Compound & Space group & System & Functional & Work function [eV] & experiment \\
\hline
BiZr5 & Cmmm & (131) slab & DFT-r2SCAN & 3.9 & - \\
Bi2NiTi4 & I4/mcm & (110) slab & DFT-r2SCAN & 4.7 & - \\
Al2Pd2Ce & P4/nmm & (103) slab & DFT-r2SCAN & 3.8 & - \\
Be3Mn & P4/mmm & (111) slab & DFT-r2SCAN & 4.9 & - \\
Co4Fe3 & I4/mmm & (112) slab & DFT-r2SCAN & 4.5 & - \\
L12 NiFe3 & - & (111) slab & DFT-r2SCAN & 4.9 & - \\
NiAg3F6 & P21/c & (11-3) slab & DFT-r2SCAN & 6.5 & - \\
Co7Hf2 & Fmmm & (131) slab & DFT-r2SCAN & 4.2 & - \\
Fe4NdB4 & P42/n & (100) slab & DFT-r2SCAN & 2.9 & - \\
V3P & P42/n & (110) slab & DFT-r2SCAN & 3.6 & - \\
tetragonal Fe2B & I4/mcm & (211) slab & DFT-r2SCAN & 4.7 & Fe2B (I4/mcm): work function = 3.3 eV \\
NiFeSi & Pnma & (210) slab & DFT-r2SCAN & 4.9 & - \\
B2 AuZn & Pm-3m & (110) surface & DFT-r2SCAN & 4.8 & - \\
FeSiB & Cmcm & (130) slab & DFT-r2SCAN & 5.0 & - \\
Fe4Pt & I4/mmm & (110) surface & DFT-r2SCAN & 4.8 & - \\
Ti5RhSb2 & I4/mcm & (001) surface & DFT-r2SCAN & 3.4 & - \\
Mn3Al5 & I4/mmm & (116) surface & DFT-r2SCAN & 4.4 & - \\
Ir7Dy3B2 & R-3m & (01-15) slab & DFT-r2SCAN & 4.0 & - \\
Zn11Zr3 & Immm & (010) slab & DFT-r2SCAN & 4.3 & - \\
RhFe3 & P4/mmm & (201) slab & DFT-r2SCAN & 4.0 & - \\
CuPrGe2 & Cmcm & (111) slab & DFT-r2SCAN & 3.6 & - \\
AlNbHf2 & Cmcm & (010) slab & DFT-r2SCAN & 4.6 & - \\
Ca5Ni3 & I4/mcm & (001) surface, no spin & DFT-r2SCAN & 3.1 & - \\
WTc2Si & Fm-3m & (331) surface & DFT-r2SCAN & 4.5 & - \\